Calculated properties

* amorphous In-Zn-O with In:Zn = 5:1, O atom (neighbours Zn at 1.86 Å (which has 4 O), In at 2.03 Å (5 O), In at 2.12 Å (5 O); 2.11 Å from the defect) at an O vacancy (charge +2; the missing O was bonded to 3 In; nearest metals In at 2.1 Å, In at 2.1 Å, In at 2.7 Å, Zn at 3.0 Å and In at 3.8 Å): LAK ΔSCF on r²SCAN geometries (remark: not checked against measurements; a learned potential made the glass; without the cell's charged background, about 0.2 eV higher per unit of positive charge) core-level O 1s binding-energy shift (relative to its element's mean in the defect-free film) 0.63 eV
* wurtzite InN, Cd_In: HSE06 hybrid DFT (remark: an unsure finite-size correction; not converged with the cell's size; this method missed its lab check) transition level above valence band (0/-1) 0.38 eV, transition level below conduction band (0/-1) 0.29 eV
* orthorhombic Sb2Se3 (Pnma, #62), O_Se, 4c site, 3 antimony neighbours, average distance 2.76 Å, chemical potentials fixed at the pure-element values: HSE06 hybrid DFT (remark: a lower state may be missing; not checked against measurements) formation energy with Fermi level in mid gap -1.06 eV, most stable charge with Fermi level in mid gap 0.00 e, formation energy with Fermi level at valence band top (charge 0) -1.06 eV
* a single Au adatom on Rh(111) under 1.5% of biaxial tension: r²SCAN+rVV10 (remark: not checked against measurements; the slab's magnetism may be an artefact) hopping diffusion barrier in the easiest direction 0.135 eV
* Ga at a Σ = 11 (332)[1-10] symmetric tilt GB in body-centred cubic Mo, one segregated atom for every 0.93 nm² of boundary: r2SCAN meta-GGA (remark: this method missed its lab check) segregation energy from a substitutional site in bulk Mo (negative if bound) (most stable site) -0.56 eV
* interstitial Si near the interface of SiO2 on Si(001) (model 3), 1.0 Å inside a-SiO2 from interface 1, coordinated by 3 O (q = +2) or by 1 H and 3 Si (q = 0): r2SCAN meta-GGA (remark: one site in one model; one charge is only metastable; the defect moves or rebonds away from this site; the same calculation in HSE06 missed its lab check) transition level above valence band of Si (+2/+1) -0.57 eV
* amorphous InGaZnO4 of low density (5.53 g/cm³), O atom (bonded to 2 In and 2 Zn; 3.65 Å from the defect) at an O vacancy holding two H (charge 0; as two H on metals; the missing O was bonded to 3 In and 1 Ga; nearest metals Ga at 1.9 Å, In at 2.3 Å, In at 2.4 Å, In at 2.8 Å and Zn at 3.3 Å): LAK on r²SCAN geometries (remark: such values missed their lab check; a learned potential made the glass; includes a lasting rearrangement of the glass) quadrupole coupling C_Q of ¹⁷O -1.77 MHz
* monoclinic HfO2 (-111) surface after fluorination (18.3 × 10¹⁴ F atoms/cm²), surface F atom (bonded to Hf; 0.5 Å below the adsorbate-free surface's top heavy atom) beside intact adsorbed W(CO)6, areal coverage of 0.76 per square nanometer: HSE06 ΔSCF on r²SCAN+rVV10 geometries (remark: its lab check passed, but had no case like this; the surface is metastable, as it has a lower form; a bond of the surface opens) core-level F 1s binding energy (from the vacuum level of the adsorbate-free surface, calibrated to one measured line) 691.08 eV
* the reaction CH3C(O)O* + O* → CH2C(O)O* + OH* on Pt(111): harmonic transition-state theory on r²SCAN+rVV10//rev-vdW-DF2 (remark: the same calculation in rev-vdW-DF2 missed its lab check on barriers) log10 of the forward rate constant in s⁻¹ (200 °C, per site at unit coverages) -6.6, log10 of the forward rate constant in s⁻¹ (300 °C, per site at unit coverages) -3.3, log10 of the forward rate constant in s⁻¹ (400 °C, per site at unit coverages) -1.0, log10 of the backward rate constant in s⁻¹ (300 °C, per site at unit coverages) 2.2
* hydroxylated wurtzite ZnO(0001) with 5.6 bridging OH/nm², reaction O-SnMe(NMe2)2* + H2O → O-SnMe(NMe2)(OH)* + HNMe2 (co-reactant's ligand exchange; following O-H* + SnMe(NMe2)3 → O-SnMe(NMe2)2* + HNMe2; the grafted Sn is bonded to one O and one OH of the surface), 1.08 nm² surface cell: r²SCAN+rVV10 (remark: not checked against measurements; the polar slab has an unscreened field; the reference surface relaxed to a lower form; the surface rearranged as it relaxed) adsorption energy before reaction (negative if bound) -1.34 eV, reaction energy (from the separated reactants to the separated products) -0.78 eV, reaction energy (from the separated reactants to the adsorbed products, before desorption) -1.32 eV, desorption energy of the gaseous product 0.54 eV
* cleavage of Si-C in Si(OH)2F-CH2SiH3 by 2 HF (aq), cluster model of SiC or SiCO, 3 additional explicit water molecules, 1 M preassociated etchant, associative pathway: ωB97M-V/SMD//B3LYP-D4 (remark: this method missed its lab check) electronic energy of the product complex relative to the separated reactants -148.2 kJ/mol
* reaction AlH3(N(CH3)3)* → AlH3* + N(CH3)3* on Al-terminated Al3Ti(110) precovered with 3.6 N(CH3)2 per nm², surface cell area 1.4 nm²: r²SCAN+rVV10//rev-vdW-DF2 (remark: the same calculation in rev-vdW-DF2 missed its lab check on clean surfaces' barriers; an adsorbed state may be short-lived; it may split as it lands; getting through the layer probably has a higher barrier; no saddle, as the path falls straight to the products; the top lies below the separated reactants or products) energy of the proposed path's top above the adsorbed reactant -0.25 eV